(0001) face of hexagonal-phase La2O3 after hydroxylation, with OH at an areal density of 10.0 nm⁻², C atom (in C12H29N3Ta; bonded to 2 H, N and C; 2.4 Å above the adsorbate-free surface's top heavy atom; one of 3 alike) of the adsorbed product of the step O-H* + Ta(NtBu)(NEt2)3 → O-Ta(NtBu)(NEt2)2* + HNEt2, coverage 0.83 per nm²; PBEsol ΔSCF on r2SCAN+rVV10 geometries (remark: its lab check passed, but had no case like this; one of several forms of this termination; the surface is metastable, as it has a lower form; the product may have lower forms; a little less sure, as it converged slowly); core-level C 1s binding energy (from the vacuum level of the adsorbate-free surface, calibrated to one measured line) 289.40 eV
hydroxylated wurtzite ZnO(10-10) bearing terminal OH, bridging OH and H2O at 3.0, 3.0 and 3.0 per nm² respectively, C atom (in C9H24HfN3; bonded to 3 H and N; 1.7 Å above the adsorbate-free surface's top heavy atom; one of 2 alike) of the adsorbed product of the step O-H* + Hf(NEtMe)4 → O-Hf(NEtMe)3* + HNEtMe, coverage 0.75 per nm²; r2SCAN ΔSCF on r2SCAN+rVV10 geometries (remark: its lab check passed, but had no case like this; the product may have lower forms); core-level C 1s binding energy (from the vacuum level of the adsorbate-free surface, calibrated to one measured line) 289.55 eV
pristine Pt(111), C atom (in C12H9Co2O6; bonded to O and Co; one of 2 alike) of reacted dicobalt hexacarbonyl tert-butylacetylene (split into C12H9Co2O6 (on Pt) and H (on Pt)), coverage 0.94 per nm²; r2SCAN ΔSCF on r2SCAN+rVV10 geometries (remark: its lab check passed, but had no case like this; other products may be lower); core-level C 1s binding energy (from the Fermi level, calibrated to one measured line) 286.01 eV
monoclinic HfO2(-111) hydroxylated to 2.3 bridged and 2.3 terminal OH groups/nm², C atom (in C5H5Co; bonded to H, 2 C and Co; one of 5 alike) of the adsorbed product of the step O-H* + CoCp2 → O-Co(C5H5)* + CpH, coverage 0.76 per nm²; PBEsol ΔSCF on r2SCAN+rVV10 geometries (remark: its lab check passed, but had no case like this; the product may have lower forms; less sure, as electrons probably drifted into a level that the hole pulls down; functionals disagree widely); core-level C 1s binding energy (from the vacuum level of the adsorbate-free surface, calibrated to one measured line) 292.46 eV
pristine TiN (100) facet, C atom (in C4H12HfN2; bonded to 3 H and N; C-N 1.46 Å; one of 3 alike) of the adsorbed product of the step Hf(NMe2)3* → Hf(NMe2)2* + NMe2* (earlier: Hf(NMe2)4 dissociates at its bond to NMe2), coverage 0.86 per nm²; RPBE ΔSCF on r2SCAN+rVV10 geometries (remark: its lab check passed, but had no case like this; the program warned about the relaxation's electronic state; the product may have lower forms); core-level C 1s binding energy (from the Fermi level, calibrated to one measured line) 286.33 eV
pristine Cu2O (111) facet, C atom (bonded to 3 H and N; one of 6 alike) of intact adsorbed HfCp(NMe2)3, coverage 0.81 per nm²; r2SCAN ΔSCF on r2SCAN+rVV10 geometries (remark: its lab check passed, but had no case like this; another termination may be more stable; the surface is metastable, as it has a lower form; partly dissociated, with a bond stretched by over 18%); core-level C 1s binding energy (from the vacuum level of the adsorbate-free surface, calibrated to one measured line) 290.23 eV
pristine Cu(111), C atom (in C5H4; bonded to 2 C, and to 2 Cu of the surface) of the adsorbed product of the step C5H5* → C5H4* + H* (earlier: Cp is adsorbed alone), coverage 1.14 per nm²; RPBE ΔSCF on r2SCAN+rVV10 geometries (remark: its lab check passed, but had no case like this; the product may have lower forms); core-level C 1s binding energy (from the Fermi level, calibrated to one measured line) 283.17 eV
(010) β-Ga2O3 hydroxylated to 5.8 bridging and 5.8 terminal OH/nm², C atom (in C4H10Ga; bonded to 2 H, C and Ga; C-C 1.54 Å, C-Ga 1.97 Å) of the adsorbed product of the step O-H* + GaEt3 → O-GaEt2* + C2H6, coverage 0.73 per nm²; r2SCAN ΔSCF on r2SCAN+rVV10 geometries (remark: its lab check passed, but had no case like this; the product may have lower forms); core-level C 1s binding energy (from the vacuum level of the adsorbate-free surface, calibrated to one measured line) 288.47 eV
hydroxylated anatase TiO2(001) surface (4.7 terminal OH/nm²), C atom (in C2H6Al; bonded to 3 H and Al; C-Al 1.97 Å) of the adsorbed product of the step O-H* + AlMe3 → O-AlMe2* + CH4, coverage 0.78 per nm²; r2SCAN ΔSCF on r2SCAN+rVV10 geometries (remark: its lab check passed, but had no case like this; the real surface's full reconstruction is left out; the product may have lower forms); core-level C 1s binding energy (from the vacuum level of the adsorbate-free surface, calibrated to one measured line) 288.36 eV
bare AlN(10-10), C atom (in C6H18N3Ti; bonded to 3 H and N; C-N 1.47 Å; one of 5 alike) of the adsorbed product of the step Ti(NMe2)4 → Ti(NMe2)3* + NMe2*, coverage 1.08 per nm²; r2SCAN ΔSCF on r2SCAN+rVV10 geometries (remark: its lab check passed, but had no case like this; the product may have lower forms); core-level C 1s binding energy (from the vacuum level of the adsorbate-free surface, calibrated to one measured line) 290.84 eV
α-cristobalite SiO2(101) at a surface fluorine coverage of 4.9 nm⁻², C atom (bonded to 3 H and C; C-C 1.52 Å) of intact adsorbed Hf(NEtMe)4, coverage 0.61 per nm²; PBEsol ΔSCF on r2SCAN+rVV10 geometries (remark: its lab check passed, but had no case like this); core-level C 1s binding energy (from the vacuum level of the adsorbate-free surface, calibrated to one measured line) 290.96 eV
amorphous Al2O3 with 7.2 OH per nm², C atom (in a molecule with no bond to the surface; bonded to H, 2 C and Ru; C-C 1.44 to 1.52 Å, C-Ru 2.15 Å; one of 4 alike) of intact adsorbed (benzene)(1,3-cyclohexadiene)ruthenium, coverage 0.90 per nm²; r2SCAN ΔSCF on r2SCAN+rVV10 geometries (remark: its lab check passed, but had no case like this; one small patch, and a learned potential made the glass; the surface is metastable, as it has a lower form); core-level C 1s binding energy (from the vacuum level of the adsorbate-free surface, calibrated to one measured line) 288.59 eV